Formula & Case & Method & Remark & Result \\
\hline
initially unpassivated aluminum (110) surface with hydrogen adsorbed to an areal density of 6.7 atoms/nm² & 0.90 nm² cell & r²SCAN+rVV10 & a rebuilt layer, which a real surface needn't reach & ⟨q$_{Bader}$⟩ before modification, lifted surface Al bonded to 5 added H -0.07 e; average Bader charge after modification on lifted surface Al bonded to 5 added H 2.25 e; average length of the intact Al–Al back bonds before surface modification, for a lifted surface Al that binds 5 added H 2.822 Å; ⟨d_Al–Al⟩ of intact back bonds on the modified surface (lifted surface Al bearing 5 added H) 2.985 Å \\
Hf$_{0.5}$Zr$_{0.5}$O$_{2}$ (polar orthorhombic, Pca2_1) co-doped with Al on 12.5% and Ge on 6.25% of cation sites, with charge-compensating vacancies on 3.12% of the O sublattice & stress-free, one quasi-random Hf13Zr13Al4Ge2O62 cell, lowest unconstrained path found for polarization reversal in 32 formula units & HSE06 on r²SCAN+rVV10 geometries & not checked against measurements; the polar phase is strongly distorted; the path passes a structure below both polar states & ferroelectric switching energy barrier 3.0 meV per formula unit \\